Computed values

Task: estimate the DFT (PBE) result for TiZrSrBaO6 [#82] (remark: doubtful: it includes the strain energy of another functional's geometry).
Answer: energy of mixing ΔE_mix (reference states: BaSrZr2O6 and BaSrTi2O6, both in space group I-42m) 5.139 meV atom⁻¹

Task: estimate the PET-OMat-S (machine-learned potential) result for Al2GaScP4 [#1].
Answer: V/N 22.2 Å³/atom

Task: estimate the r²SCAN+D3(BJ) result for a 2D form of In6Se5S [#8] (1L).
Answer: electron affinity 4.20 eV

Task: estimate the hybrid DFT (HSE06) result for anatase titania(110) (t_film = 6.6 Å).
Answer: valence band maximum below the vacuum level 7.44 eV
In the lab, TiO2 (anatase, I41/amd) shows an ionisation energy of 7.3 eV (valence band maximum relative to vacuum).

Task: estimate the DFT (r2SCAN) result for 4H hexagonal elemental silver.
Answer: density of states N(E) averaged over approximately EF ± 0.4 eV 0.261 states/eV per atom

Q: What does DFT (PBE) give for Al4Ga3PAs6 [#8]?
A: The average nearest-neighbor distance around Ga (CN = 4) is 2.470 Å.

Q: What does SCAN give for N_O (3-fold site) in Al3InO6 [#146] (16.7% N-doped)?
A: The total spin magnetic moment of the cell is 1 μ_B and the maximum spin magnetic moment on a single atom is 0.295 μ_B.

Q: What does HSEsol give for Sb substituting for Ge (site 1 of 2) in SnGeC2 [P3m1] (25% Sb) (remark: doubtful)?
A: The total spin magnetic moment of the cell is 0.121 μ_B and the maximum spin magnetic moment on a single atom is 0.013 μ_B.